[r2SCAN+rVV10] La2Al2Ge3 (#12): bulk modulus B0 = 73 GPa